Computed values

Q: What does DFT (LDA) give for cubic Ba$_2$ScVO$_6$ (Fm-3m)?
A: The electron effective mass is 0.81 electron masses.

Q: What does optB88-vdW+U give for β-Co$_2$As$_2$O$_7$ (C2/m)?
A: The electron effective mass is 0.35 electron masses.

Q: What does HSE12 give for rhombohedral YAuSTe (R-3m)?
A: The electron effective mass is 0.49 electron masses.

Q: What does AM05 give for tetragonal Cs$_6$AgAu$_3$I$_2$ (I4mm)?
A: The electron effective mass is 0.34 electron masses.

Q: What does DFT-PBEsol give for rhombohedral CsNa$_2$Sb (R-3m)?
A: The electron effective mass is 0.09 electron masses.

Q: What does TM give for tetragonal Ba$_4$PbO$_5$ (I4) (remark: doubtful)?
A: The electron effective mass is 0.71 electron masses.

Task: estimate the vdW-DF-C09 result for monoclinic Ca$_3$NbVO$_8$ (Cm) (remark: doubtful).
Answer: electron effective mass 3.38 electron masses

Task: estimate the DFT-r2SCAN result for tetragonal CdZnSnSe$_4$ (I-4).
Answer: electron effective mass 0.15 electron masses